First-principles data

r²SCAN+rVV10 run on CF2 (#62) finished: bulk elastic modulus = 30 GPa
DFT-r2SCAN run on CaB5C2N2H3 (Cmc21) finished: bulk elastic modulus = 102 GPa
r²SCAN+U run on MnAl3Cr4O12 (#2) finished: bulk elastic modulus = 236 GPa
r²SCAN+U run on Cu(NO3)2 (#88) finished: bulk elastic modulus = 2 GPa